DFT results

compound, space group, system, functional, remark, result
MnTe, "P63/mmc, no. 194", -1.2% biaxial strain in the (0001) plane, DFT (r2SCAN), -, magnetic moment per atom 1.6 μB per atom
AgCuGa2Se4, "I-4, no. 82", at 1.5 GPa, hybrid DFT (HSE06), -, calculated lowest direct bandgap 1.333 eV
PtTiSi, "F-43m, no. 216", -, DFT (r2SCAN), doubtful, density of states within about 0.2 eV of the Fermi energy 0.824 states/eV per atom; near-E_F spin polarization 70.27 %
IrCoAl2, "Fm-3m, no. 225", -, DFT (r2SCAN), -, density of states within about 0.2 eV of the Fermi energy 0.355 states/eV per atom; mean Fermi speed 3.520 10⁵ m/s
Ga4AlP2As3, "R3m, no. 160", -, PET-OMat-S (machine-learned potential), -, volume per atom 23 Å³/atom
Ti2TaNbW4, "P2/m, no. 10", -, PET-OMat-S (machine-learned potential), -, volume per atom 17 Å³/atom
In4GaSb2As3, "R3m, no. 160", -, DFT-PBE, -, crystallographic density D_x 5.309 g/cc; mean nearest-neighbour distance 2.688 Å; a 4.447 Å; cell parameter along the c axis 54.62 Å; average distance from the Sb site to its 4 nearest neighbors 2.792 Å
CuZnTi2O6, "R3, no. 146", -, DFT-PBE, -, volume per atom 11 Å³/atom